When Li substituting for Al in YAG (Y3Al5O12) (#230) (on the 24d site with 4 O neighbours at a mean 1.77 Å) is calculated with r²SCAN (remark: this charge state isn't settled), the net atomic charge of Li from Bader analysis, defect charge state +2 is 0.88 e, the net atomic charge of Li from Bader analysis, defect charge state +1 is 0.88 e and the net atomic charge of Li from Bader analysis, defect charge state -2 is 0.88 e. We ran r²SCAN on interstitial Li in rhombohedral LaAlO3 (R-3c) and found that its net atomic charge of Li from Bader analysis, defect charge state +1 is 0.85 e.